DFT results

At the vdW-DF-cx level, NaIrS$_{2}$ [P$\bar{3}$m1, no. 164] shows a Debye temperature from elastic constants of 319.6 K.